At the r2SCAN with semicore states level, a Zn atom (bonded to 4 O at 1.99 to 2.06 Å) in amorphous In-Ga-Zn-O (In:Ga:Zn = 1:1:4) (quenched, defect-free, sample ID 6) (remark: such values missed their lab check; a learned potential made the glass) shows a ⁶⁷Zn NQCC (C_Q) of -16.3 MHz.
At the r2SCAN on HSE06 geometries level, F on O's site next to Zr on La's site in hexagonal La2O3 (space group P-3m1) (charge -1, spin 1/2, on the O site with 6 La at a mean 2.73 Å, about C1 symmetry, nucleus: Zr with 5 O at 2.05 to 2.20 Å, part of the defect, 4.22 Å from the atom with the most spin) (remark: the cell is far too small for this state; the isotropic part is numerically unsure by about 3 MHz; the isotropic part lacks core polarization; in a test radical the isotropic part was over 25% off the all-electron value) shows an isotropic hyperfine parameter a for zirconium-91 of 1.12 MHz.
At the rev-vdW-DF2//r2SCAN+rVV10 level, the ligand transfer F* + Al(C2H5)3 → C2H5* + AlF(C2H5)2, which hands C2H5 to a top Al atom (originally bonded to 3 O and 3 F) on fluorinated α-Al2O3(0001), with 15.3 F per nm² (1.37 nm² cell) (remark: not checked against measurements) shows an adsorption energy before reaction (negative if bound) of -0.49 eV and a ΔE (separated reactants → separated products, most stable surface structure found) of 0.93 eV.
According to r2SCAN ΔSCF, an O atom (of a hydroxyl; neighbours Zn at 1.89 Å (which has 4 O), Zn at 1.97 Å (5 O); H at 0.968 Å; 0.97 Å from the defect) at interstitial H (charge -1; as a hydroxyl; nearest metals Zn at 2.4 Å, Zn at 2.5 Å, Ga at 2.9 Å, Ga at 3.2 Å and In at 3.3 Å) in amorphous In-Ga-Zn-O (In:Ga:Zn = 3:1:2) (remark: a learned potential made the glass; it may ionize in a larger cell; metals trap two of the electrons, and in HSE06 such forms are almost never as stable as charge +1; includes a lasting rearrangement of the glass; without the cell's charged background, about 0.2 eV higher per unit of positive charge) has a ΔE_B(O 1s) with respect to the pristine-film O average of 1.20 eV.
According to DFT-r2SCAN, an O atom (bonded to 4 Ga; 2.80 Å from the defect) at interstitial H (charge -1; as a hydroxyl; nearest metals Ga at 2.3 Å, Ga at 2.7 Å, Ga at 2.7 Å, Ga at 2.7 Å and In at 2.8 Å) in amorphous indium gallium oxide with an atomic In:Ga ratio of 1:5 (remark: such values missed their lab check; a learned potential made the glass; metals trap two of the electrons, and in HSE06 such forms are almost never as stable as charge +1; includes a lasting rearrangement of the glass) has a C_Q (e²qQ/h) of ¹⁷O of -2.35 MHz and a η_Q of 0.10.
According to rev-vdW-DF2, an ordered monolayer of the thiol C11H24S (R-SH → RS* + ½ H2, R = undecyl) on bare Ni(111) surface (areal density 3.85 nm⁻², 1-molecule supercell) (remark: not checked against measurements) has a per-molecule reaction energy ΔE_r (from the uncoated surface and gaseous reactant, ΔE_r < 0 favorable) of -2.51 eV, a reaction energy per unit area relative to the uncoated surface and gas-phase molecules (negative = favorable) of -9.7 eV/nm² and a substrate work function before coating of 5.37 eV.
According to r2SCAN+rVV10//rev-vdW-DF2, N2H4* + F* → NH2NH* + HF* on Ru(0001) (11.8 F/nm² precoverage) (supercell area of 1.02 nm²) (remark: the same calculation in rev-vdW-DF2 missed its lab check on clean surfaces' barriers; it binds differently on the clean surface) has a difference in gas-referenced transition-state energy between the covered and clean surfaces (covered − clean) of 0.22 eV.
According to BEEF-vdW on rev-vdW-DF2 geometries, an ordered monolayer of the carboxylic acid C13H23F3O2 (R-COOH → RCOO* + ½ H2, R = 12,12,12-trifluorododecyl) on bare Al(111) surface (areal density 4.15 nm⁻², 2-molecule supercell) (remark: this kind of calculation missed its lab check; such changes were mostly too negative; a thicker slab binds a little more weakly) has a work-function modification Δϕ due to the coating of -0.18 eV.
According to G0W0@ωB97X-D3(BJ)//ωB97X-D3(BJ), gaseous Co(EtCp)2 (name: bis(ethylcyclopentadienyl)cobalt) (remark: not checked against measurements) has an electron binding energy of occupied level 25, numbered downward from the highest with degenerate levels taken together of 15.7 eV, an electron binding energy of occupied level 26, numbered downward from the highest with degenerate levels taken together of 16.6 eV, an electron binding energy of occupied level 27, numbered downward from the highest with degenerate levels taken together of 17.4 eV, an electron binding energy of occupied level 28, numbered downward from the highest with degenerate levels taken together of 17.8 eV, an electron binding energy of occupied level 29, numbered downward from the highest with degenerate levels taken together of 20.2 eV and an electron binding energy of occupied level 30, numbered downward from the highest with degenerate levels taken together of 22.2 eV.
At the HSE06-D3(BJ)//r2SCAN+rVV10 level, the reaction N-H* + AlCl3 → N-AlCl2* + HCl (first ligand exchange) on Si(100)-(2×1) fully terminated by H–Si–Si–NH2 dimers, all oriented the same way along the row (cell area 1.18 nm²) (remark: not checked against measurements) shows a reactant adsorption energy (negative if bound) of -2.21 eV, a final-state energy with the by-product desorbed, referenced to the isolated reactants of -0.89 eV, a ΔE from infinitely separated reactants to infinitely separated products for the best of the sites tested of -0.94 eV, an E(adsorbed products before desorption) − E(separated reactants) of -1.28 eV and a volatile by-product desorption energy of 0.39 eV.
At the r2SCAN with semicore states level, the 36 Zn atoms in amorphous gallium zinc oxide with an atomic Ga:Zn ratio of 1:1 (quenched, defect-free, sample ID 5) (remark: such values missed their lab check; a learned potential made the glass) shows an all-site mean magnitude of C_Q (eQV_zz/h) for ⁶⁷Zn of 24.5 MHz, an average magnitude of C_Q(⁶⁷Zn) for the 3 Zn atoms bonded to 3 O of 49.6 MHz, an average magnitude of C_Q(⁶⁷Zn) for the 26 Zn atoms bonded to 4 O of 22.0 MHz and an average magnitude of C_Q(⁶⁷Zn) for the 6 Zn atoms bonded to 5 O of 22.0 MHz.
According to DFT-HSE06, a Cr_C center in cubic diamond (C) (charge -1, spin 1/2, about D2d symmetry, nucleus: C with 4 C at 1.54 to 1.56 Å, 2.96 Å from the atom with the most spin, mean of 4 alike) has a ¹³C isotropic hyperfine parameter a_iso of 0.00 MHz, an anisotropic ¹³C HFC A_aniso (A∥ = A_iso + 2A_aniso) of 0.87 MHz, a Voronoi atomic spin population ρ of 0.001 electrons and a p-projected spin magnetization within the atom's PAW sphere of -0.001 electrons.
According to r2SCAN+rVV10, the reaction H2O → OH* + H* (dissociative adsorption) on bare Pt(111) (1.07 nm² cell) (remark: its electronic state is in doubt) has a ΔE_ZPE of the intrinsic activation barrier (adsorbed state → TS) of -0.15 eV, a ZPE(TS) − ZPE(separated reactants) of -0.08 eV, a zero-point energy correction to the adsorption energy before reaction of 0.08 eV and a difference in zero-point energy between the product and the separated reactants (product minus reactants) of -0.05 eV.
At the HISS level, a nearest-neighbor N_C–V_C pair in 4H-SiC (space group P63mc, No. 186) (on a hexagonal C lattice site and a quasi-cubic C lattice site, respectively, total spin moment 1 μB in the +2 charge state and 0 μB in the +1 charge state) (remark: a lower electronic state was found; the pair isn't bound at some charges; such values missed their lab check) shows a 0 K emission peak width (FWHM) for capture of a VBM hole by the +1 charge state of 0.43 eV.
According to DFT-HSE06, Au on Ga's site in zinc-blende GaAs (space group F-43m) (net spin 2 μB at charge 0 and 1 μB at charge -1) (remark: the spin is unsure; such values missed their lab check) has a PL FWHM (0 K, electron capture, initial charge 0) of 0.10 eV and a 0 K emission peak width (FWHM) for capture of a VBM hole by the -1 charge state of 0.09 eV.
At the rev-vdW-DF2//r2SCAN+rVV10 level, the reaction H2(g) + Cl* → H* + HCl(g) (exchange with a surface group; the molecule's H atom bonds to the surface group's Cl atom, and the rest of the molecule stays on the surface) at a surface In atom on otherwise clean InP(111)A-2×2 (P-H at a neighbouring site, 1.80 nm² periodic surface cell) (remark: not checked against measurements; the products lie above the transition state; the saddle covers only part of the step) shows a barrier height with respect to the start of the path of 0.33 eV, a saddle-point energy relative to the separated reactants of 0.26 eV and a maximum uphill energy along the full pathway through desorption, from any state to any later one of 1.35 eV.
According to r2SCAN+rVV10 + harmonic transition-state theory on rescaled r2SCAN geometries and vibrations, migration of the N interstitial in trigonal Ta2C (space group P-3m1, No. 164) (along the fastest axis, parallel to the (001) plane, NH3 and H2 partial pressures of 1 bar each, dilute-solution approximation, compound formation neglected) (remark: not checked against measurements; one saddle of the network is mostly a move of host atoms, with an assumed prefactor; beyond the dilute limit, so only a formal value) has a common logarithm of the permeability coefficient in atoms per metre per second at 100 °C of -2.8, a common logarithm of the permeability coefficient in atoms per metre per second at 400 °C of 8.9 and a common logarithm of the permeability coefficient in atoms per metre per second at 800 °C of 14.5.
According to DD-PBE0 on HSE06 geometries, Al on Zr's site next to N on O's site in monoclinic ZrO2 (space group P21/c) (charge +1, spin 1/2, on the O site with 3 Zr at a mean 2.09 Å, about C1 symmetry, nucleus: Zr with 6 O at 2.03 to 2.30 Å and 1 N at 2.24 Å, 2.24 Å from the atom with the most spin) (remark: this charge is never the stable one; the isotropic part lacks core polarization) has a ⁹¹Zr anisotropic hyperfine coupling constant b (A∥ = a + 2b) of 0.59 MHz.
According to DD-r2SCAN, a nearest-neighbor F_O–P_Si pair in sinoite (Si2N2O) (lowest-energy configuration for each charge state) (remark: not checked against measurements) has a transition level ε(+1/0) measured from the VBM of 3.25 eV, a pressure coefficient of the energy separation from the VBM up to the (+1/0) level of 35 meV/GPa and a pressure coefficient of the energy separation from the (+1/0) level up to the CBM of 28 meV/GPa.
According to LAK on r2SCAN geometries, an O atom (bonded to 2 Ga and 1 Zn; 2.89 Å from the defect) at an O vacancy with one H 2.8 Å away (charge -1; as H on metal; the missing O was bonded to 3 Ga; the metals nearest to the vacant site are Ga at 1.5 Å, Ga at 1.6 Å, Ga at 2.3 Å, Ga at 2.9 Å and Ga at 3.1 Å) in amorphous gallium zinc oxide with an atomic Ga:Zn ratio of 5:1 (remark: such values missed their lab check; a learned potential made the glass; metals trap two of the electrons) has a C_Q (e²qQ/h) of ¹⁷O of 4.27 MHz.
At the rev-vdW-DF2 level, the band of the symmetric C-H stretch of CH3 bonded to Si (the higher in wavenumber of 2 such; 2 modes per cell) at the reacting site after the step SiMe3(NMe2) → SiMe3* + NMe2* on uncovered GaN(10-10) (1.0 nm² surface cell) (remark: the product may have lower forms) shows a mean harmonic wavenumber weighted by IR intensity of 2936 cm⁻¹.
At the LAK ΔSCF on r2SCAN geometries level, the O atom (of those within 4 Å) whose 1s level changes most at an O vacancy holding two H (charge 0) in amorphous indium zinc oxide with an atomic In:Zn ratio of 1:1 (remark: not checked against measurements; a learned potential made the glass; some sites aren't minima in HSE06; some sites include a lasting rearrangement of the glass) shows a mean O 1s binding energy of 7 sites minus that of all O atoms in the defect-free film of 0.01 eV, a minimum ΔE_B(O 1s) over 7 sites, referenced to the mean for O in the defect-free film of -0.19 eV, an O 1s binding energy minus its mean over O atoms in the defect-free film, highest of 7 sites of 0.41 eV and a 1σ spread of the O 1s core-level binding-energy shift over 7 sites of 0.20 eV.
At the DD-r2SCAN level, C on O's site in HfZrO4 (space group Pc) (on the O site with 2 Hf + 2 Zr neighbours at a mean 2.19 Å, net spin 0 μB at charge +4 and 1 μB at charge +3, in a metastable form at charge +4) (remark: it has rearranged away from the named sites; such values missed their lab check) shows a PL FWHM (0 K, electron capture, initial charge +4) of 0.57 eV.
At the r2SCAN+rVV10//rev-vdW-DF2 level, SiH(CH3)3(a) → SiH(CH3)2(a) + CH3(a) on fluorine-precovered molybdenum (110) at 10.7 F nm⁻² (supercell area of 1.12 nm²) (remark: the same calculation in rev-vdW-DF2 missed its lab check on clean surfaces' barriers; the layer has a lower arrangement that the search missed; the layer rearranges into a higher form than its reference, and a lower one may exist; only an estimate, as no saddle converged; the clean surface's value is doubtful) shows a difference in gas-referenced transition-state energy between the covered and clean surfaces (covered − clean) of 0.01 eV.